According to hybrid DFT (HSE06), a P_{V} center (5-fold site) in LiV3O8 in P21/m, #11 (1/12 substitution) has a calculated largest eigenvalue gap in the neighborhood of the Fermi level of 2.894 eV and a calculated energy gap between occupied and unoccupied states of 2.894 eV.
At the r2SCAN+D3(BJ) level, a neutral Li_{i} center in HfVBr6 in P-31m, #162 (24-site supercell) shows a calculated largest eigenvalue gap in the neighborhood of the Fermi level of 0.778 eV and a calculated energy gap between occupied and unoccupied states of 0.000 eV.